trigonal ScGe2SbTe5 [P3m1], +2% biaxial strain in the (0001) plane, other dimensions held | rev-vdW-DF2 | energy relative to the unstrained structure: 6.918 meV/atom | mean in-plane stress (negative in compression): 1.859 GPa
trigonal TiCo2As2 [P-3m1] | DFT-r2SCAN | DOS within ~0.2 eV of EF: 0.732 states/eV per atom
triclinic Ba4Hg2AsP3 [P1], P1 order with 44% unlike pairs | MACE-MPA-0 (machine-learned potential) | G_VRH: 17.89 GPa | Hill-averaged Young's modulus: 46.08 GPa | highest Gamma-point phonon wavenumber of the calculated cell: 235.8 1/cm | energy relative to the Cm ordering with 44% unlike pairs: 3.786 meV/atom | Hill-averaged Poisson ratio: 0.288 | polycrystalline P-wave velocity: 3.205 km/s
Pu2Pt2Sn [P4/mbm] | DFT-PBEsol (remark: without LO-TO splitting) | highest optical phonon frequency at Γ: 144 1/cm